First-principles data

Q: What does GGA-PBEsol give for rhombohedral ordered Hg$_{0.75}$Zn$_{0.25}$Te (11$\bar{2}$0) [R3m] (6.8 Å thin film)?
A: The ionisation energy is 4.98 eV.

Q: What does HSE06 hybrid DFT give for tetragonal TaZrSi (001) [I4/mmm] (21.9 Å thin film)?
A: The electron work function is 3.04 eV.

Task: estimate the r2SCAN+D3(BJ)-ATM+SOC result for orthorhombic Ru$_5$Sc$_6$Ge (001) [Immm] (20.2 Å thin film) (remark: doubtful: it includes the strain energy of another functional's geometry).
Answer: surface energy γ 2.45 J m⁻²

Task: estimate the PET-OMAD-S (machine-learned potential) result for an arsenic-for-germanium substitution (As$_{\mathrm{Ge}}$) (4-fold site) in orthorhombic AgNi$_4$La$_2$Ge$_3$ [C222] (sublattice concentration 1/9).
Answer: substitutional energy -0.39 eV

Q: What does GGA-PBEsol give for a neutral Si vacancy (site 4 of 6) in Si8C7Ge [Pmm2] (32-atom cell, from the pure elements)?
A: The defect formation energy is 6.04 eV.

Task: estimate the r2SCAN meta-GGA result for a neutral Se vacancy (site 1 of 3) in a sheet of Zr2Se3Te (36-atom cell) (remark: doubtful).
Answer: electron work function 4.77 eV

Q: What does HSE06 hybrid DFT give for neutral helium at an interstitial site ($\mathrm{He_{i}}$) in YbCd$_2$Sb$_2$ [P$\bar{3}$m1] (30-atom supercell) (remark: 4f levels left out)?
A: The computed max. energy gap near E$_F$ is 0.725 eV and the computed HOMO-LUMO energy gap ΔE$_{HL}$ is 0.725 eV.

Q: What does DFT-LDA give for a silver-for-iron substitution (Ag$_{\mathrm{Fe}}$) (site 2 of 6) in tetragonal PtCoFe$_9$Mn [P4mm] (sublattice concentration 1/18) (remark: doubtful)?
A: The net magnetic moment of the simulation cell (spin only) is 52.24 Bohr magnetons.

Task: estimate the DFT-LDA result for a neutral V-on-Zr antisite in Zr2VCo3 [R-3m] (24-atom cell, from the pure elements) (remark: doubtful: it includes the strain energy of another functional's geometry).
Answer: defect formation energy 1.15 eV

Task: estimate the HISS result for cubic SnPdBa (001) [P2$_1$3] (10.6 Å thin film).
Answer: electron work function 3.36 eV

Q: What does r2SCAN meta-GGA give for a neutral vacancy on the yttrium sublattice (V$_{\mathrm{Y}}$) in tetragonal Ga$_4$InRhY [P4/mmm] (supercell size: 28 atoms, reference: pure elements)?
A: The defect formation energy is 2.86 eV.

Q: What does HSEsol give for orthorhombic Cs$_2$Te$_3$ (100) [Immm] (4.4 Å thin film)?
A: The computed band gap is 1.74 eV.